First-principles data

| Formula | Method | Remark | Result |
|---|---|---|---|
| In0.5Ga0.5Sb/In0.625Al0.375As0.75Sb0.25 on In0.25Al0.75Sb(001) | HSE06+SOC | - | CBO (In0.625Al0.375As0.75Sb0.25 relative to In0.5Ga0.5Sb) -0.218 eV; VBO (In0.5Ga0.5Sb relative to In0.625Al0.375As0.75Sb0.25) 0.374 eV; calculated E_g(In0.5Ga0.5Sb) 0.271 eV; calculated E_g(In0.625Al0.375As0.75Sb0.25) 0.427 eV |
| Si/Si0.3125Ge0.625Sn0.0625 on Si0.75Ge0.25(001) | HSE06+SOC | - | CBO (Si0.3125Ge0.625Sn0.0625 relative to Si) 0.350 eV; VBO (Si relative to Si0.3125Ge0.625Sn0.0625) -0.769 eV; calculated E_g(Si) 0.961 eV; calculated E_g(Si0.3125Ge0.625Sn0.0625) 0.542 eV |
| ZnCdSe (31.25% Zn)–ZnMgSe (25% Zn) heterointerface on InP(001) | HSE06+SOC | - | CBO (Zn0.25Mg0.75Se relative to Zn0.3125Cd0.6875Se) 0.883 eV; VBO (Zn0.3125Cd0.6875Se relative to Zn0.25Mg0.75Se) 0.669 eV; calculated E_g(Zn0.3125Cd0.6875Se) 1.56 eV; calculated E_g(Zn0.25Mg0.75Se) 3.11 eV |
| HgCdTe (68.75% Hg)–Zn0.125Cd0.125Mg0.75S0.125Te0.875 heterointerface on CdTe(001) | HSE06+SOC | - | CBO (Zn0.125Cd0.125Mg0.75S0.125Te0.875 relative to Hg0.6875Cd0.3125Te) 1.41 eV; VBO (Hg0.6875Cd0.3125Te relative to Zn0.125Cd0.125Mg0.75S0.125Te0.875) 0.741 eV; calculated E_g(Hg0.6875Cd0.3125Te) 0.105 eV; calculated E_g(Zn0.125Cd0.125Mg0.75S0.125Te0.875) 2.26 eV |
| GaAsSb (93.75% Sb)–AlAs heterointerface on In0.486Ga0.514As(110) | HSE06+SOC | - | CBO (AlAs relative to GaAs0.0625Sb0.9375) 0.0809 eV; VBO (GaAs0.0625Sb0.9375 relative to AlAs) 1.36 eV; calculated E_g(GaAs0.0625Sb0.9375) 0.382 eV; calculated E_g(AlAs) 1.83 eV |
| InAlAs (50% In)–GaAsSb (50% Sb) heterointerface on InP(001) | HSE06+SOC | - | CBO (GaAs0.5Sb0.5 relative to In0.5Al0.5As) -0.0216 eV; VBO (In0.5Al0.5As relative to GaAs0.5Sb0.5) -0.667 eV; calculated E_g(In0.5Al0.5As) 1.43 eV; calculated E_g(GaAs0.5Sb0.5) 0.741 eV |
| La0.5Y0.5ScO3–SrSnO3 heterointerface on Sr0.5Pb0.5HfO3(001) | a dielectric-dependent hybrid+SOC | this method failed a lab check: barrier for electrons | CBO (SrSnO3 relative to La0.5Y0.5ScO3) -2.71 eV |
| Ge–GaAsSb (25% Sb) heterointerface on GaAs(110) | HSE06+SOC | this method failed a lab check: barrier for electrons | CBO (GaAs0.75Sb0.25 relative to Ge) 0.0531 eV |